DFT results

Crystal & Space group & Case & Method & Electron affinity [eV] \\
\hline
Mg2C3 & C2/m & (100) surface, 14.0 Å film & mBEEF & 3.08 \\